We ran B3LYP-D4/C-PCM with no outer waters on [Co(CN)(H₂O)₅]⁺(aq) (octahedral, quartet, ligand bound by 1 C; ligand, in any protonation state: cyanide) and found that its O–H bond length for the most positively charged H is 0.971 Å, its zero-point energy correction is 339.1 kJ/mol and its coordination number of Co is 6. We ran ωB97M-V//ωB97X-D3(BJ) on the gas-phase release of a singly charged hydrogen cation from BHI⁺ to form BI (remark: not checked against measurements) and found that its dissociation energy D_0 is 9.09 eV. We ran rev-vdW-DF2//r²SCAN+rVV10 on the reaction [C2H2N3]* + Hf(NMe2)4 → NMe2* + [C2H2N3]Hf(NMe2)3* (Hf(NMe2)4 = tetrakis(dimethylamido)hafnium) at a full inhibitor layer of 1,2,4-triazole (bound by triazole + OH* → C2H2N3* + H2O; 4.2 per nm²) on a-HfO₂ with a surface OH coverage of 6.7 per nm² (simulation cell cross-section 1.19 nm²) (remark: not checked against measurements; one patch of a glass that a learned potential made) and found that its energy of the adsorbed products relative to the separated reactants is -0.83 eV. We ran PBEsol on Pca2₁ ZrO₂ with 12.5% Ti on the cation sites (0 GPa, Zr₂₈Ti₄O₆₄ quasirandom supercell, single configuration, single domain, 1-axis on the long axis, 3-axis on the polarization vector as defined from cubic fluorite) (remark: not checked against measurements; uncertain, as one strain is very soft) and found that its d33 is -4.5 pm/V, its d31 is -12.9 pm/V, its d32 is -4.0 pm/V, its d15 is -8.6 pm/V and its d24 is 9.2 pm/V. We ran ωB97X-D3(BJ) on gaseous Mo(SiMe3)F5⁺ (doublet, rearranged, cation of: pentafluoro(trimethylsilyl)molybdenum) and found that its zero point energy (ZPE) is 3.390 eV. We ran r²SCAN on a Ga atom (bonded to 4 O; to 5 O without the defect; 2.68 Å from the defect) at an O vacancy holding one H (charge +1; as H on metal; the missing O was bonded to 3 Ga; nearest metals Ga at 1.7 Å, Ga at 2.7 Å, Zn at 3.2 Å, Ga at 3.3 Å and Zn at 3.5 Å) in amorphous oxide with a metal composition of In:Ga:Zn = 1:2:1 (remark: not checked against measurements; a learned potential made the glass; without the cell's charged background, about 0.2 eV higher per unit of positive charge; with the core hole its sign may differ) and found that its initial-state ΔBE(Ga 1s) vs. the Ga mean in the defect-free film is -0.39 eV and its initial-state Ga 1s core-level binding energy shift relative to the same atom in the defect-free structure is -0.09 eV. We ran detailed balance with unit sticking on RPBE//rev-vdW-DF2 on CH₃CH(CH₃)NCHCHNC(CH₂)CH₃ on the Ni/Si-terminated (111) surface of NiSi (remark: the same calculation in rev-vdW-DF2 missed its lab check on binding energies) and found that its log10 k_des(200 °C) in s⁻¹ is -0.6, its log10 k_des(300 °C) in s⁻¹ is 3.2 and its log10 k_des(400 °C) in s⁻¹ is 5.8. When a lithium dopant on a silicon site (Li_Si) in quartz (silicon(IV) oxide) (space group P3₂21) is calculated with HSE06 (remark: the host's gap may be too narrow), the (2-/3-) charge transition level above the VBM is 4.60 eV and the (2-/3-) charge transition level below the CBM is 3.21 eV.